Computed values

Q: What does transition-state theory on HSE06-D3(BJ)//r²SCAN+rVV10 give for tricarbonyl(trimethylenemethane)ruthenium adsorbed on a full inhibitor layer of (3-aminopropyl)triethoxysilane (bound by APTES + H* → SiC7H18NO2* + C2H6O; 0.7 per nm²) on SiOCH, modeled as methylated amorphous SiO2 with 2.8 Si-CH3 and 1.4 OH per nm² (1.45 nm² of surface per supercell) (remark: not checked against measurements; one patch of a glass that a learned potential made; the slab may have a lower form; with estimated vibrations)?
A: The Arrhenius parameter Ea of molecular desorption at 250 °C is 0.62 eV, the log10[k_des,mol (s⁻¹)] at 150 °C is 10.2, the log10[k_des,mol (s⁻¹)] at 250 °C is 11.6 and the log10[k_des,mol (s⁻¹)] at 350 °C is 12.6.

Q: What does transition-state theory on rev-vdW-DF2//r²SCAN+rVV10 give for HfCl4 adsorbed on a full inhibitor layer of methanethiol (bound by MeSH + OH* → CH3S* + H2O; 3.3 per nm²) on amorphous HfO2 with 6.7 OH per nm² (1.19 nm² cell, gas at 10 Pa) (remark: not checked against measurements; one patch of a glass that a learned potential made; with estimated vibrations)?
A: The log10(equilibrium coverage) of the molecularly adsorbed species at 250 °C, as a fraction of sites and with reactions neglected is -2.1.

Task: estimate the transition-state theory on rev-vdW-DF2//r²SCAN+rVV10 result for the reaction [C4H9S]* + SiH2I2 → I* + [C4H9S]SiH2I* at a full inhibitor layer of butanethiol (bound by BuSH → C4H9S* + ½ H2; 6.1 per nm²), less one molecule per cell, on bare W(110) (1.48 nm² cell, gas at 10 Pa) (remark: not checked against measurements; from a constrained structure, not a true saddle; the reference layer relaxed to a lower form; the top may be a constrained point on the way into the layer; with estimated vibrations).
Answer: Ea(from adsorbed state, 400 °C) in the Arrhenius rate law 0.14 eV, log10 of the rate constant from the adsorbed state in s⁻¹ at 400 °C 12.1 and decadic logarithm of the reaction probability per incident molecule at 400 °C -3.0

Task: estimate the transition-state theory on r²SCAN+rVV10 result for the reaction [C2H5S]* + Ru(EtCp)2 → EtCp* + [C2H5S]Ru(EtCp) (Ru(EtCp)2 = bis(ethylcyclopentadienyl)ruthenium) at a full inhibitor layer of ethanethiol (bound by EtSH → C2H5S* + ½ H2; 5.0 per nm²) on clean TiN(100) surface (A = 1.78 nm², P = 10 Pa) (remark: not checked against measurements; a higher saddle may lie on the way; no saddle was found; other bonds change too; the products lie above the transition state; with estimated vibrations).
Answer: lg(r_net / s⁻¹) per site, competing pathways excluded, T = 150 °C -41.6, lg(r_net / s⁻¹) per site, competing pathways excluded, T = 250 °C -33.0 and lg(r_net / s⁻¹) per site, competing pathways excluded, T = 350 °C -27.2